Calculated properties

Task: estimate the r²SCAN result for orthorhombic Ru<sub>2</sub>RhAl<sub>3</sub> in Cmmm.
Answer: unscreened plasma energy of free electrons 6.34 eV, least unscreened plasma energy over polarisations 5.80 eV, lowest plasmon 20.96 eV, sunlight absorbed by an opaque piece 39 %, daylight through a 10 nm film 46 % and width of hyperbolic range 0.00 eV

Task: estimate the r²SCAN result for tetragonal Y<sub>2</sub>Hf<sub>2</sub>Sn<sub>2</sub>N in I4/mmm.
Answer: unscreened plasma energy of free electrons 2.81 eV, least unscreened plasma energy over polarisations 2.62 eV, lowest plasmon 14.19 eV, sunlight absorbed by an opaque piece 50 %, daylight through a 10 nm film 28 % and width of hyperbolic range 0.00 eV